GGA-PBEsol predicts that LaBi2FeO6 [R3] has a density of 8.012 g/cm³, a mean distance to the nearest neighbour of 2.140 Å, a lattice constant a of 5.910 Å, a lattice constant c of 14.57 Å and a mean distance from the La site to its 6 nearest neighbours of 2.402 Å.